Computed values

r2SCAN meta-GGA predicts that Ba2Ni2Al (C2/c) has a modulus of rigidity (G) of 11.4 GPa, a Young's modulus E of 30.2 GPa, a Poisson's ratio σ of 0.32, a density of 5.32 g/cm^3, a bulk modulus of elasticity of 27.2 GPa and an A_U of 1.1.

r2SCAN meta-GGA predicts that CrGaV (I4mm, tetragonal) has a modulus of rigidity (G) of 101 GPa, a Young's modulus E of 237 GPa, a Poisson's ratio σ of 0.18, a density of 6.93 g/cm^3, a bulk modulus of elasticity of 122 GPa and an A_U of 0.23.

r2SCAN+rVV10 gives Ba3S8Ta2 (P2/m, monoclinic) a modulus of rigidity (G) of 20.0 GPa, a Young's modulus E of 52.6 GPa, a Poisson's ratio σ of 0.32, a density of 5.25 g/cm^3, a bulk modulus of elasticity of 47.2 GPa and an A_U of 1.2.

r2SCAN meta-GGA predicts that CaCd3F12Rb4 (Im-3m, cubic) has a modulus of rigidity (G) of 27.0 GPa, a Young's modulus E of 70.9 GPa, a Poisson's ratio σ of 0.31, a density of 4.54 g/cm^3, a bulk modulus of elasticity of 62.8 GPa and an A_U of 0.95.

r2SCAN meta-GGA predicts that AgAsIrO6 (P-31c, trigonal) has a modulus of rigidity (G) of 33.8 GPa, a Young's modulus E of 91.0 GPa, a Poisson's ratio σ of 0.35, a density of 7.39 g/cm^3, a bulk modulus of elasticity of 72.2 GPa and an A_U of 5.5.

r2SCAN meta-GGA predicts that AuHfNZr (Cmcm, orthorhombic) has a modulus of rigidity (G) of 90.0 GPa, a Young's modulus E of 233 GPa, a Poisson's ratio σ of 0.29, a density of 12.7 g/cm^3, a bulk modulus of elasticity of 186 GPa and an A_U of 0.59.

r2SCAN+rVV10 predicts that CrMo2Se4Te2 (Pc, monoclinic) has a modulus of rigidity (G) of 24.0 GPa, a Young's modulus E of 61.0 GPa, a Poisson's ratio σ of 0.27, a density of 6.76 g/cm^3, a bulk modulus of elasticity of 35.4 GPa and an A_U of 3.0.

r2SCAN meta-GGA predicts that HfMn (Fd-3m, cubic) has a modulus of rigidity (G) of 75.1 GPa, a Young's modulus E of 180 GPa, a Poisson's ratio σ of 0.20, a density of 11 g/cm^3, a bulk modulus of elasticity of 99.3 GPa and an A_U of 0.03.

When Ni (Fm-3m) is measured, the shear modulus is 77 GPa (annealed), the Young's modulus is 207 GPa (bulk), the Poisson's ratio is 0.31 (fcc, 298 K), the density is 8.9 g/cm³ (fibre) and the bulk modulus is 180 GPa (fcc, approximate value). r2SCAN meta-GGA gives Ni (nickel) a modulus of rigidity (G) of 110 GPa, a Young's modulus E of 282 GPa, a Poisson's ratio σ of 0.29, a density of 9.27 g/cm^3, a bulk modulus of elasticity of 220 GPa and an A_U of 0.70.

r2SCAN+U gives Ca2Mo3O8 (P63mc) a modulus of rigidity (G) of 37.0 GPa, a Young's modulus E of 101 GPa, a Poisson's ratio σ of 0.36, a density of 4.60 g/cm^3, a bulk modulus of elasticity of 113 GPa and an A_U of 0.52.

r2SCAN+rVV10 predicts that CrPSe4 (C2/m, monoclinic) has a modulus of rigidity (G) of 19.0 GPa, a Young's modulus E of 47.1 GPa, a Poisson's ratio σ of 0.24, a density of 4.70 g/cm^3, a bulk modulus of elasticity of 24.4 GPa and an A_U of 3.0.

r2SCAN+rVV10 predicts that NPtSbSr2 (P4/mmm, tetragonal) has a modulus of rigidity (G) of 39.3 GPa, a Young's modulus E of 99.5 GPa, a Poisson's ratio σ of 0.27, a density of 6.94 g/cm^3, a bulk modulus of elasticity of 62.0 GPa and an A_U of 2.2.

r2SCAN meta-GGA gives Ba2Ga4PdPt3 (P-4m2, tetragonal) a modulus of rigidity (G) of 16.7 GPa, a Young's modulus E of 47.1 GPa, a Poisson's ratio σ of 0.41, a density of 9.83 g/cm^3, a bulk modulus of elasticity of 88.5 GPa and an A_U of 6.7.

r2SCAN meta-GGA predicts that Y3Ru2Zn4 (C2/m) has a modulus of rigidity (G) of 31.8 GPa, a Young's modulus E of 85.1 GPa, a Poisson's ratio σ of 0.34, a density of 6.97 g/cm^3, a bulk modulus of elasticity of 85.1 GPa and an A_U of 1.2.

r2SCAN meta-GGA predicts that YHfTiIr2 (I-4m2) has a modulus of rigidity (G) of 33.3 GPa, a Young's modulus E of 93.0 GPa, a Poisson's ratio σ of 0.40, a density of 11.4 g/cm^3, a bulk modulus of elasticity of 151 GPa and an A_U of 0.80.

r2SCAN+rVV10 gives Cl4KNbO (C2, monoclinic) a modulus of rigidity (G) of 14.5 GPa, a Young's modulus E of 35.0 GPa, a Poisson's ratio σ of 0.21, a density of 2.91 g/cm^3, a bulk modulus of elasticity of 17.4 GPa and an A_U of 1.1.